DFT results

| formula | case | theory | remark | result |
|---|---|---|---|---|
| amorphous Ga-Zn-O with Ga:Zn = 1:5 | Zn atom (bonded to 3 O; to 4 O without the defect; 2.11 Å from the defect) at an O vacancy (charge 0; the missing O was bonded to 2 Ga and 1 Zn; nearest metals Ga at 1.5 Å, Ga at 1.5 Å, Zn at 2.1 Å, Zn at 3.0 Å and Zn at 3.4 Å) | r2SCAN | such values missed their lab check; a learned potential made the glass | ⁶⁷Zn quadrupole coupling C_Q (eQV_zz/h) 39.8 MHz; asymmetry ηQ of the quadrupole coupling tensor 0.44 |
| amorphous InGaZnO4 (a-InGaZnO4) | Zn atom (neighbours O at 1.92, 1.98 and 2.14 Å; H at 1.64 Å; nearest metal Zn at 2.72 Å; 1.64 Å from the defect) at an O vacancy with one H 4.2 Å away (charge -1; as H on metal; the missing O was bonded to 2 In, 1 Ga and 1 Zn; the metals nearest to the vacant site are In at 1.6 Å, In at 2.0 Å, Zn at 2.2 Å, Ga at 3.3 Å and Ga at 3.4 Å) | HSE06 on r2SCAN geometries | such values missed their lab check; a learned potential made the glass; metals trap two of the electrons, and in HSE06 such forms are almost never as stable as charge +1; the sign means little, as η is near 1 | ⁶⁷Zn quadrupole coupling C_Q (eQV_zz/h) 23.4 MHz; asymmetry ηQ of the quadrupole coupling tensor 0.95 |
| amorphous Ga-Zn-O with Ga:Zn = 1:1 | Zn atom (bonded to 5 O; 3.14 Å from the defect) at interstitial H (charge +1; as a hydroxyl; nearest metals Ga at 2.3 Å, Zn at 2.4 Å, Zn at 2.5 Å, Ga at 2.7 Å and Ga at 2.8 Å) | r2SCAN | such values missed their lab check; a learned potential made the glass | ⁶⁷Zn quadrupole coupling C_Q (eQV_zz/h) 18.9 MHz; asymmetry ηQ of the quadrupole coupling tensor 0.89 |
| amorphous In-Zn-O with In:Zn = 2:1 | Zn atom (bonded to 4 O; to 5 O without the defect; 3.34 Å from the defect) at interstitial H (charge -1; as H on metal; nearest metals Zn at 1.7 Å, In at 2.1 Å, In at 3.0 Å, Zn at 3.3 Å and In at 3.9 Å) | LAK on r2SCAN geometries | such values missed their lab check; a learned potential made the glass; usually not the lowest form at this charge | ⁶⁷Zn quadrupole coupling C_Q (eQV_zz/h) 27.7 MHz |
| amorphous In-Zn-O with In:Zn = 1:5 | Zn atom (neighbours O at 1.94, 1.97 and 2.01 Å; H at 1.63 Å; nearest metal Zn at 2.86 Å; 1.63 Å from the defect) at an O vacancy holding two H (charge 0; as two H on metals; the missing O was bonded to 2 In and 2 Zn; nearest metals Zn at 2.1 Å, Zn at 2.1 Å, In at 2.2 Å, In at 2.8 Å and Zn at 3.2 Å) | LAK on r2SCAN geometries | such values missed their lab check; a learned potential made the glass; the sign means little, as η is near 1 | ⁶⁷Zn quadrupole coupling C_Q (eQV_zz/h) -9.4 MHz; asymmetry ηQ of the quadrupole coupling tensor 0.94 |
| amorphous InGaZnO_x (In/Ga/Zn molar ratio 5/1/6) | Zn atom (bonded to 5 O; 3.85 Å from the defect) at interstitial H (charge +1; as a hydroxyl; nearest metals Zn at 2.4 Å, Zn at 2.4 Å, In at 2.6 Å, Ga at 2.7 Å and In at 2.9 Å) | HSE06 on r2SCAN geometries | such values missed their lab check; a learned potential made the glass | ⁶⁷Zn quadrupole coupling C_Q (eQV_zz/h) -22.2 MHz |
| amorphous In-Ga-Zn oxide (In:Ga:Zn = 2:1:2) | Zn atom (bonded to 4 O; 2.61 Å from the defect) at an O vacancy (charge +2; the missing O was bonded to 2 In and 1 Zn; nearest metals In at 2.3 Å, Zn at 2.6 Å, Zn at 2.8 Å, In at 2.9 Å and Zn at 3.2 Å) | LAK on r2SCAN geometries | such values missed their lab check; a learned potential made the glass; the sign means little, as η is near 1 | ⁶⁷Zn quadrupole coupling C_Q (eQV_zz/h) 19.1 MHz |
| amorphous Ga-Zn-O with Ga:Zn = 1:2 | Zn atom (bonded to 5 O; to 4 O without the defect; 3.91 Å from the defect) at interstitial H (charge -1; as H on metal; nearest metals Ga at 1.5 Å, Ga at 2.6 Å, Zn at 2.9 Å, Zn at 3.0 Å and Ga at 3.1 Å) | HSE06 on r2SCAN geometries | such values missed their lab check; a learned potential made the glass; usually not the lowest form at this charge; includes a lasting rearrangement of the glass | ⁶⁷Zn quadrupole coupling C_Q (eQV_zz/h) 12.0 MHz |
| amorphous InGaZnO_x (In/Ga/Zn molar ratio 2/1/3) | Zn atom (bonded to 4 O; 3.98 Å from the defect) at an O vacancy holding two H (charge +2; as one H on metal and a hydroxyl; the missing O was bonded to 3 In and 1 Zn; nearest metals In at 2.1 Å, In at 2.1 Å, Zn at 2.5 Å, In at 2.6 Å and Zn at 3.2 Å) | LAK on r2SCAN geometries | such values missed their lab check; a learned potential made the glass; the sign means little, as η is near 1 | ⁶⁷Zn quadrupole coupling C_Q (eQV_zz/h) 12.9 MHz |
| amorphous In-Zn-O with In:Zn = 1:1 | Zn atom (bonded to 4 O; 3.41 Å from the defect) at interstitial H (charge -1; as H on metal; nearest metals In at 1.8 Å, In at 1.9 Å, Zn at 2.9 Å, Zn at 3.0 Å and Zn at 3.2 Å) | HSE06 on r2SCAN geometries | such values missed their lab check; a learned potential made the glass; usually not the lowest form at this charge | ⁶⁷Zn quadrupole coupling C_Q (eQV_zz/h) 23.8 MHz |
| amorphous Ga-Zn-O with Ga:Zn = 2:1 | Zn atom (bonded to 4 O; 3.89 Å from the defect) at an O vacancy holding one H (charge -1; as H on metal; the missing O was bonded to 2 Ga and 1 Zn; nearest metals Ga at 1.6 Å, Zn at 1.8 Å, Ga at 3.1 Å, Zn at 3.4 Å and Ga at 3.5 Å) | HSE06 on r2SCAN geometries | such values missed their lab check; a learned potential made the glass; metals trap two of the electrons | ⁶⁷Zn quadrupole coupling C_Q (eQV_zz/h) 16.8 MHz |
| amorphous In-Zn-O with In:Zn = 1:2 | Zn atom (bonded to 4 O at 1.93 to 2.05 Å), defect-free quenched configuration #4 | LAK on r2SCAN geometries | such values missed their lab check; a learned potential made the glass | ⁶⁷Zn quadrupole coupling C_Q (eQV_zz/h) -20.6 MHz |
| amorphous InGaZnO_x (In/Ga/Zn molar ratio 1/3/6) | Zn atom (bonded to 4 O at 1.92 to 2.08 Å), defect-free quenched configuration #5 | r2SCAN with semicore states | such values missed their lab check; a learned potential made the glass | ⁶⁷Zn quadrupole coupling C_Q (eQV_zz/h) 21.7 MHz |
| amorphous In-Zn-O with In:Zn = 1:3 | Zn atom (bonded to 4 O; to 5 O without the defect; 2.75 Å from the defect) at an O vacancy with one H 4.1 Å away (charge -1; as H on metal; the missing O was bonded to 1 In and 3 Zn; the metals nearest to the vacant site are In at 1.4 Å, Zn at 1.8 Å, Zn at 2.1 Å, Zn at 2.7 Å and Zn at 3.3 Å) | HSE06 on r2SCAN geometries | such values missed their lab check; a learned potential made the glass; it may ionize in a larger cell; metals trap two of the electrons, and in HSE06 such forms are almost never as stable as charge +1; the sign means little, as η is near 1 | ⁶⁷Zn quadrupole coupling C_Q (eQV_zz/h) -21.6 MHz |